First-principles data

Within r2SCAN+rVV10, YScS₂ (R3̄m) is found to have a magnetic moment of 0.00 μ_B/atom.

A (112) slab of FeCo₆Al₅ (Cmmm) was studied in r²SCAN, where its surface energy per unit area equals 2.62 J/m2.